We ran r2SCAN+rVV10 on tricarbonyl(2,3-dimethylbutadiene)ruthenium adsorbed on hydroxylated monoclinic HfO2(-111), with 2.3 terminal OH and 2.3 bridging OH per nm² (coverage 0.76 per nm², intact) and found that its d_min(O_ads-Hf_surf) is 2.48 Å, its largest change in Ru–C bond distance upon adsorption is -0.024 Å and its largest change in C–O bond distance upon adsorption is 0.012 Å.